First-principles data

Ta2N (space group P-31m), dissolved Ru, rich limits set by the pure elements or spontaneous vacancies, ignoring other compounds
functional: r²SCAN
remark: not checked against measurements; a lower, disordered structure isn't counted; this route is in doubt
equilibrium activation energy of diffusion as an interstitial, from its most stable site (Ta-rich): 5.18 eV
equilibrium activation energy of diffusion as an interstitial, from its most stable site (N-rich): 6.72 eV

CoSi2 (cobalt disilicide) (space group Fm-3m, No. 225), Ti dissolved, Δμi ≤ 0 and vacancy E_f ≥ 0 as the only bounds on the rich limits, no limits from other compounds
functional: RPBE on r²SCAN geometries
remark: not checked against measurements
equilibrium activation energy of diffusion as an interstitial, from its most stable site (Co-rich): 2.94 eV
equilibrium activation energy of diffusion as an interstitial, from its most stable site (Si-rich): 2.94 eV

Ti2N (dititanium nitride) (space group P42/mnm, No. 136), Li dissolved, Δμi ≤ 0 and vacancy E_f ≥ 0 as the only bounds on the rich limits, no limits from other compounds
functional: RPBE on r²SCAN geometries
remark: not checked against measurements; this route is in doubt
equilibrium activation energy of diffusion as an interstitial, from its most stable site (Ti-rich): 1.68 eV
equilibrium activation energy of diffusion as an interstitial, from its most stable site (N-rich): 3.46 eV

NiSi (space group Pnma), dissolved Mn, rich limits set by the pure elements or spontaneous vacancies, ignoring other compounds
functional: r²SCAN
remark: not checked against measurements
equilibrium activation energy of diffusion as an interstitial, from its most stable site (Ni-rich): 3.94 eV
equilibrium activation energy of diffusion as an interstitial, from its most stable site (Si-rich): 4.09 eV

Mo2C (dimolybdenum carbide) (space group Pbcn, No. 60), Al dissolved, Δμi ≤ 0 and vacancy E_f ≥ 0 as the only bounds on the rich limits, no limits from other compounds
functional: optB86b-vdW on r²SCAN geometries
remark: not checked against measurements
equilibrium activation energy of diffusion as an interstitial, from its most stable site (Mo-rich): 4.88 eV
equilibrium activation energy of diffusion as an interstitial, from its most stable site (C-rich): 5.16 eV

MoN (molybdenum mononitride) (space group Pnma, No. 62), Co dissolved, Δμi ≤ 0 and vacancy E_f ≥ 0 as the only bounds on the rich limits, no limits from other compounds
functional: RPBE on r²SCAN geometries
remark: not checked against measurements; the perfect host can distort, which makes this less sure; this route is in doubt
equilibrium activation energy of diffusion as an interstitial, from its most stable site (Mo-rich): 5.19 eV
equilibrium activation energy of diffusion as an interstitial, from its most stable site (N-rich): 5.63 eV

TaSi2 (tantalum disilicide) (space group P6222, No. 180), Na dissolved, Δμi ≤ 0 and vacancy E_f ≥ 0 as the only bounds on the rich limits, no limits from other compounds
functional: optB86b-vdW on r²SCAN geometries
remark: not checked against measurements
equilibrium activation energy of diffusion as an interstitial, from its most stable site (Ta-rich): 4.95 eV
equilibrium activation energy of diffusion as an interstitial, from its most stable site (Si-rich): 5.01 eV

Nb2N (diniobium nitride) (space group P-31m, No. 162), W dissolved, Δμi ≤ 0 and vacancy E_f ≥ 0 as the only bounds on the rich limits, no limits from other compounds
functional: RPBE on r²SCAN geometries
remark: not checked against measurements; a lower, disordered structure isn't counted; this route is in doubt
equilibrium activation energy of diffusion as an interstitial, from its most stable site (Nb-rich): 7.32 eV
equilibrium activation energy of diffusion as an interstitial, from its most stable site (N-rich): 8.54 eV

TaC (space group Fm-3m), dissolved Ag, rich limits set by the pure elements or spontaneous vacancies, ignoring other compounds
functional: optB86b-vdW on r²SCAN geometries
remark: not checked against measurements
equilibrium activation energy of diffusion as an interstitial, from its most stable site (Ta-rich): 8.35 eV
equilibrium activation energy of diffusion as an interstitial, from its most stable site (C-rich): 8.94 eV

N5Ta4 (space group I4/m, No. 87), Al dissolved, Δμi ≤ 0 and vacancy E_f ≥ 0 as the only bounds on the rich limits, no limits from other compounds
functional: RPBE on r²SCAN geometries
remark: not checked against measurements
equilibrium activation energy of diffusion as an interstitial, from its most stable site (Ta-rich): 4.83 eV
equilibrium activation energy of diffusion as an interstitial, from its most stable site (N-rich): 6.59 eV

Mo2N (dimolybdenum nitride) (space group I41/amd, No. 141), Ta dissolved, Δμi ≤ 0 and vacancy E_f ≥ 0 as the only bounds on the rich limits, no limits from other compounds
functional: optB86b-vdW on r²SCAN geometries
remark: not checked against measurements; the host's order may not be its lowest; the perfect host can distort, which makes this less sure; the whole cell distorts, so it may depend on the cell's size; a lower, rearranged form of the interstitial may be missing; this route is in doubt
equilibrium activation energy of diffusion as an interstitial, from its most stable site (Mo-rich): 8.30 eV
equilibrium activation energy of diffusion as an interstitial, from its most stable site (N-rich): 8.56 eV

TiB2 (titanium diboride) (space group P6/mmm, No. 191), Si dissolved, Δμi ≤ 0 and vacancy E_f ≥ 0 as the only bounds on the rich limits, no limits from other compounds
functional: RPBE on r²SCAN geometries
remark: not checked against measurements; may not be converged with the cell's size; this route is in doubt
equilibrium activation energy of diffusion as an interstitial, from its most stable site (Ti-rich): 9.67 eV
equilibrium activation energy of diffusion as an interstitial, from its most stable site (B-rich): 8.36 eV

WC (space group P-6m2), dissolved Na, rich limits set by the pure elements or spontaneous vacancies, ignoring other compounds
functional: RPBE on r²SCAN geometries
remark: not checked against measurements
equilibrium activation energy of diffusion as an interstitial, from its most stable site (W-rich): 7.08 eV
equilibrium activation energy of diffusion as an interstitial, from its most stable site (C-rich): 7.49 eV

TiC (titanium carbide) (space group Fm-3m, No. 225), Ag dissolved, Δμi ≤ 0 and vacancy E_f ≥ 0 as the only bounds on the rich limits, no limits from other compounds
functional: PBEsol on r²SCAN geometries
remark: not checked against measurements
equilibrium activation energy of diffusion as an interstitial, from its most stable site (Ti-rich): 7.20 eV
equilibrium activation energy of diffusion as an interstitial, from its most stable site (C-rich): 6.53 eV

HfN (space group Fm-3m), dissolved Li, rich limits set by the pure elements or spontaneous vacancies, ignoring other compounds
functional: RPBE on r²SCAN geometries
remark: not checked against measurements
equilibrium activation energy of diffusion as an interstitial, from its most stable site (Hf-rich): 6.37 eV
equilibrium activation energy of diffusion as an interstitial, from its most stable site (N-rich): 7.14 eV

ZrN (zirconium nitride) (space group Fm-3m, No. 225), Si dissolved, Δμi ≤ 0 and vacancy E_f ≥ 0 as the only bounds on the rich limits, no limits from other compounds
functional: PBEsol on r²SCAN geometries
remark: not checked against measurements; this route is in doubt
equilibrium activation energy of diffusion as an interstitial, from its most stable site (Zr-rich): 7.61 eV
equilibrium activation energy of diffusion as an interstitial, from its most stable site (N-rich): 8.82 eV